Q: What does HISS give for Nb2BSb (space group #194) (on the lattice of Nb2BAs)?
A: The electronic DOS in a window of about ±0.2 eV centered on the Fermi energy is 0.220 states/eV per atom.

Task: estimate the LDA result for HgHfI6 (space group R-3).
Answer: bulk modulus K 33 GPa

Task: estimate the r2SCAN+SOC result for TaW2VP4 (space group P-6m2).
Answer: calculated band gap 0.00 eV

Q: What does HSE give for Sc2Tl2SSe3 (space group #156)?
A: The calculated lowest direct bandgap is 2.219 eV.

Task: estimate the r2SCAN+rVV10 result for BiSbSSe2 (space group #156).
Answer: calculated lowest direct bandgap 0.425 eV

Q: What does GGA-PBEsol give for BaMgAuGa2 (space group Imm2)?
A: The V/N is 23.0 Å³/atom.

Q: What does PBEsol+DMFT give for Ir2PtRhAl2 (space group #99)?
A: The maximum long-time d-shell magnetic moment in the paramagnetic phase is 0.119 μB, the max. d-shell μ_inst is 1.190 μB and the effective mass enhancement is 1.053.

Q: What does LDA give for Cd5HgSSe5 (space group #146) (remark: doubtful: it includes the strain energy of another functional's geometry)?
A: The formation energy per atom is -0.49 eV atom⁻¹.

Q: What does BEEF-vdW give for RuAu3 (space group #221)?
A: The formation energy per atom is 0.44 eV atom⁻¹.

Task: estimate the r2SCAN+SOC result for ScLu3Zr2 (space group #189).
Answer: calculated band gap 0.00 eV

Q: What does DSH give for BiSbS3 (space group Pmn21)?
A: The calculated lowest direct bandgap is 1.921 eV.

Task: estimate the SOGGA result for LaC (space group #217).
Answer: formation energy per atom 0.78 eV atom⁻¹